According to r²SCAN+U, monoclinic NaCaMgCrSi4O12 (C2) has a magnetic moment of 0.15 Bohr magnetons per atom. At the r2SCAN level, La5ScMg6 (Cmmm) shows a magnetic moment of 0.01 Bohr magnetons per atom. According to r²SCAN+U, monoclinic KMn(CO3)(PO4) (P21) has a magnetic moment of 0.00 Bohr magnetons per atom. At the r²SCAN+rVV10 level, 1T-VSeS (P3m1) shows a magnetic moment of 0.35 Bohr magnetons per atom. At the r2SCAN level, cubic Mn22CoC6 (Fm-3m) shows a magnetic moment of 0.03 Bohr magnetons per atom. At the r2SCAN level, trigonal LaYCo2Ga2 (P-3m1) shows a magnetic moment of 0.00 Bohr magnetons per atom. According to r2SCAN, orthorhombic Sc4CoPt3 (Pmmm) has a magnetic moment of 0.00 Bohr magnetons per atom. At the r2SCAN level, monoclinic Ba5Zn (C2/m) shows a magnetic moment of 0.08 Bohr magnetons per atom. According to r2SCAN, orthorhombic Ta4MoFe3 (Pmmm) has a magnetic moment of 0.00 Bohr magnetons per atom. At the r2SCAN level, tetragonal CeYS2F2 (P4mm) shows a magnetic moment of 0.17 Bohr magnetons per atom. According to r2SCAN, hexagonal Mg14TiZn (P-6m2) has a magnetic moment of 0.00 Bohr magnetons per atom. According to r2SCAN, triclinic RbPd(SO4)2 (P-1) has a magnetic moment of 0.08 Bohr magnetons per atom. According to r2SCAN, monoclinic La8Sc2In (C2/m) has a magnetic moment of 0.00 Bohr magnetons per atom. At the r2SCAN level, trigonal LiPdGaF6 (P-31c) shows a magnetic moment of 0.00 Bohr magnetons per atom. According to r²SCAN+U, monoclinic KVOF3 (C2/m) has a magnetic moment of 0.00 Bohr magnetons per atom. According to r2SCAN, rhombohedral La2MgNbO6 (R-3) has a magnetic moment of 0.00 Bohr magnetons per atom.